Zr₂TiAl (111) in Fm3̄m, No. 225, terminated by half a plane of Ti over Zr by r2SCAN -> moment within spheres of topmost atoms (Ti) 1.59 μB
Y₆IrO₁₂ (112̄0) in R3̄, No. 148, terminated by Y over O by r2SCAN -> moment within spheres of topmost atoms (Ir) 1.11 μB
LiPdGaF₆ (101̄0) in P3̄1c, No. 163, terminated by LiF₂ (out of LiGaF₄) over GaF₂ (out of LiGaF₄) and Pd₂F₄ by r2SCAN -> moment within spheres of topmost atoms (Pd) 1.40 μB
CrB-type manganese monoboride (001), terminated by MnB over MnB by r2SCAN -> moment within spheres of topmost atoms (Mn) 3.00 μB
CuCrSe₂ (copper chromium diselenide) in R3m, No. 160, (112̄0)-oriented surface, terminated by CuCrSe₂ over CuCrSe₂ by r2SCAN -> moment within spheres of topmost atoms (Cr) 3.04 μB
La₄Cu₆MnS₁₀ (11̄3) in P1̄, No. 2, terminated by half a plane of S over half a plane of S and La by r2SCAN -> moment within spheres of topmost atoms (Mn) 4.18 μB
NpPt (001) in Cmcm, No. 63, terminated by NpPt over NpPt by r2SCAN -> moment within spheres of topmost atoms (Np) 3.73 μB
MgZnMnF₆ (101̄0) in P3̄1c, No. 163, terminated by half a plane of Mn₂F₄ over MgZnF₄ by r2SCAN+U -> moment within spheres of topmost atoms (Mn) 4.06 μB
CeZnTl (101̄0) in P6₃/mmc, No. 194, terminated by ZnTl over 2 Ce by r2SCAN -> moment within spheres of topmost atoms (Ce) 1.27 μB
Mg₂VO₃ (101̄2) in P3̄m1, No. 164, terminated by Mg₂VO₃ over Mg₂VO₃ by r2SCAN+U -> moment within spheres of topmost atoms (V) 2.20 μB
Na2Mn(NH2)4 in P21/c, (010) surface, ending in half a plane of H over H, H, N, H, N, Na, H, Mn, N, NaH, H, N, H, H, N, H, NaH, N, Mn, H, Na, N, H, N, H, H, 2 H and H by r2SCAN -> moment within spheres of topmost atoms (Mn) 4.01 μB
MgV₄O₁₀·4H₂O (100) in P1̄, No. 2, terminated by O over H by r2SCAN+U -> moment within spheres of topmost atoms (V) 0.02 μB
ZnInVF6 in C2, (10-1) surface, ending in F over ZnInVF4 by r2SCAN+U -> moment within spheres of topmost atoms (V) 1.44 μB
Ca5Ir3O12 in P-62m, (10-10) surface, ending in O over O and CaIr by r2SCAN -> moment within spheres of topmost atoms (Ir) 0.76 μB
CrTeSe4 in P2/m, (100) surface, ending in Se over Se and CrTe by r2SCAN+rVV10 -> moment within spheres of topmost atoms (Cr) 2.73 μB
Y4Fe3B6 in C2/m, (001) surface, ending in half a plane of Fe over 2 Y by r2SCAN -> moment within spheres of topmost atoms (Fe) 2.99 μB